We ran r²SCAN+SOC on tetragonal Ag1 Se2 Tb1 (I4_1md) (remark: The undoped crystal's own electrons and holes change the coefficient by 10 μV/K or more up to 10¹⁸ per cm³ at 900 K, and the second set's often at heavier doping and lower temperature too. Those values hang on the gap, and on giving electrons and holes the same relaxation time. r2SCAN usually makes a gap too narrow. In the DFT code and without spin-orbit coupling, HSE06 gives these bands a gap of 1.43 eV) and found that its Sa (undoped, 600 K) is 59 μV/K, its Sa (undoped, 900 K) is 122 μV/K, its Seebeck coefficient Sc of the undoped material at 600 K is -843 μV/K and its Seebeck coefficient Sc of the undoped material at 900 K is -602 μV/K.